ThTe<sub>3</sub> (space group P2<sub>1</sub>/m, #11), 2D form, 1 layer by HSE06 hybrid DFT → calculated E<sub>g</sub> (direct) 1.640 eV
RuCoSi2 (space group P4/mmm), (110) surface, 6.2 Å film by WC (remark: doubtful: it includes the strain energy of another functional's geometry) → specific surface energy 1.43 J/m²
CdHgBeZnS<sub>4</sub> (space group Cm, #8) by r2SCAN meta-GGA → conduction-band effective mass 0.19 m₀
Mg<sub>3</sub>Zn<sub>3</sub>Te<sub>5</sub>Se (space group P31m, #157) by PET-OMat-S+D3(BJ) (machine-learned potential) → cell volume per atom 29.5 A^3/atom
ZrGeO4 (space group I-4m2), Nb substituting for Zr, 1 in 5 by r2SCAN meta-GGA → M<sub>tot</sub> per cell 0.987 Bohr magnetons, maximum local spin moment 0.714 Bohr magnetons
Ga3AlN4 (space group P3m1), (11-20) surface, 6.4 Å film by DFT (PBE) → specific surface energy 1.74 J/m²
PtCu<sub>4</sub> (space group Immm, #71), Pt<sub>Cu</sub> (q = 0) (next to 8 Cu and 4 Pt), 35-atom cell by DFT-LDA → average DOS within approximately ±0.4 eV of the Fermi level 0.388 states/eV per atom
Hf<sub>2</sub>ZrCN<sub>2</sub> (space group Imm2, #44) by PET-OMAD-S (machine-learned potential) → Voigt–Reuss–Hill shear modulus 157.7 GPa, Hill Young's modulus E<sub>H</sub> 388.6 GPa, Voigt-Reuss-Hill Poisson ratio ν<sub>VRH</sub> 0.232, longitudinal wave velocity of the polycrystalline aggregate 6.284 km s⁻¹, transverse sound velocity v<sub>t</sub> of the polycrystalline aggregate 3.712 km s⁻¹, θ<sub>D</sub> from the mean sound velocity 537.7 K
CdZnS<sub>2</sub> (space group P3m1, #156), Sb<sub>Cd</sub>, 25% Sb by DFT (PBE) (remark: doubtful) → M<sub>tot</sub> per cell 0.343 Bohr magnetons, maximum local spin moment 0.077 Bohr magnetons
Ti<sub>2</sub>SiGe (space group C2/m, #12), (100) surface plane, 8.7 Å film by DFT (PBE) → calculated electronic band gap 0.00 eV
Ga<sub>2</sub>AlAs<sub>3</sub> (space group Imm2, #44), (010) surface plane, 6.0 Å film by DFT-LDA → calculated electronic band gap 0.25 eV
InTe (space group P6<sub>3</sub>/mmc, #194), 2D form, 2 layers by r2SCAN+D3(BJ) → mean nearest-neighbour distance 2.813 Å, distance between the outermost atomic planes 14.51 Å, mean layer spacing 8.972 Å